Calculated properties

* In2 Mg1 Sn3 (Cmmm): r2SCAN meta-GGA absorption of a small sphere in water (400 to 700 nm) 6.6 μm²/μm³, absorption of a small sphere in water (700 to 1350 nm) 2.2 μm²/μm³
* VMn2Ga5 (I4/mmm): r2SCAN meta-GGA absorption of a small sphere in water (400 to 700 nm) 12 μm²/μm³, absorption of a small sphere in water (700 to 1350 nm) 4.1 μm²/μm³
* B2 Co3 Sc1 (P6/mmm): r2SCAN meta-GGA absorption of a small sphere in water (400 to 700 nm) 16 μm²/μm³, absorption of a small sphere in water (700 to 1350 nm) 4.6 μm²/μm³
* Ca1 In5 Pd1 Pt1 (Imm2): r2SCAN meta-GGA absorption of a small sphere in water (400 to 700 nm) 17 μm²/μm³, absorption of a small sphere in water (700 to 1350 nm) 3.7 μm²/μm³
* Ba3 Ga4 Pd4 (I-43m): r2SCAN meta-GGA absorption of a small sphere in water (400 to 700 nm) 25 μm²/μm³, absorption of a small sphere in water (700 to 1350 nm) 6.6 μm²/μm³
* ZrSnGe (Cmcm): r2SCAN meta-GGA absorption of a small sphere in water (400 to 700 nm) 9.7 μm²/μm³, absorption of a small sphere in water (700 to 1350 nm) 4.1 μm²/μm³
* Bi2 Zr5 (C2/c): r2SCAN meta-GGA absorption of a small sphere in water (400 to 700 nm) 12 μm²/μm³, absorption of a small sphere in water (700 to 1350 nm) 4.7 μm²/μm³
* In4 Mg3 Sr2 (Cmce): r2SCAN meta-GGA absorption of a small sphere in water (400 to 700 nm) 19 μm²/μm³, absorption of a small sphere in water (700 to 1350 nm) 3.8 μm²/μm³